First-principles data

Ag on Si's site in Si2ON2 (Cmc21) was studied in DD-RSH-CAM, where its Ag–O nearest-neighbour bond length for charge +1 equals 1.91 Å, its silver displacement from the lattice site in the +1 charge state equals 0.67 Å, its Ag–O nearest-neighbour bond length for charge 0 equals 1.92 Å, its silver displacement from the lattice site in the 0 charge state equals 0.58 Å, its Ag–O nearest-neighbour bond length for charge -1 equals 1.97 Å and its silver displacement from the lattice site in the -1 charge state equals 0.41 Å.

Within hybrid DFT (HSE06), single hydrogen atom at an oxygen vacancy site in amorphous In-Ga-Zn oxide, cation ratio In:Ga:Zn = 2:1:1 (mean over 3 sites with 1 In + 1 Ga + 1 Zn around the site, Fermi level at the conduction band minimum, against ½O2 and ½H2) (remark: a learned potential made the glass; not checked against measurements) is found to have an energy of formation for charge state +1 of 2.85 eV.